First-principles data

* La2Ir2Ga3 (C2/m): HISS+SOC cell volume per atom 21 Å^3/atom
* SrRuAlO₆ (P312, No. 149), point defect Srᵢ×, 27-atom cell, from the pure elements: MACE-MPA-0 (machine-learned potential) defect formation energy -4.7 eV
* Mg₃Cd₅S₆Se₂ (Cm, No. 8), point defect V_S× (site 3 of 6), 32-atom cell, from the pure elements: PBEsol defect formation energy 2.8 eV
* TiPt₅P (P4/mmm, No. 123), point defect V_Ti×, 28-atom cell: BEEF-vdW (remark: doubtful) density of states within about 0.4 eV of the Fermi energy 0.358 states/eV per atom